Computed values

Crystal; Symmetry; System; Functional; Remark; log₁₀ of the permeability Φ (atoms m⁻¹ s⁻¹) at 100 °C; log₁₀ of the permeability Φ (atoms m⁻¹ s⁻¹) at 400 °C; log₁₀ of the permeability Φ (atoms m⁻¹ s⁻¹) at 800 °C
Mo; Im-3m; Ar migration by the interstitial mechanism, under 1 bar of Ar, as if the solution stayed dilute and no compound formed; r2SCAN+rVV10 + harmonic transition-state theory on rescaled r2SCAN geometries and vibrations; not checked against measurements; -160.8; -82.4; -46.1